First-principles data

DFT (r2SCAN) predicts that rhombohedral BaCa2Zn3O3S3 (#146) has a harmonic mean of the directional hole effective masses of 0.512 m_e, an ω_max(Γ) of the simulation cell of 539.5 cm^-1 and a mixing energy relative to BaZnOS and CaZnOS in the P3m1 structure of -6.546 meV atom⁻¹.
DFT (r2SCAN) gives monoclinic BiPSe2I2 (#6) a harmonic mean of the directional hole effective masses of 0.836 m_e.
DFT (PBEsol) gives rhombohedral NaSbSSe (#160) a harmonic mean of the directional hole effective masses of 0.702 m_e, a Voigt–Reuss–Hill shear modulus of 19.81 GPa, a Hill Young's modulus E_H of 51.36 GPa, a stiffness matrix element C11 of 81.35 GPa and a stiffness matrix element C12 of 28.43 GPa.
r²SCAN+D3(BJ)-ATM predicts that monoclinic MgZn2SSe2 (#8) has a harmonic mean of the directional hole effective masses of 0.436 m_e.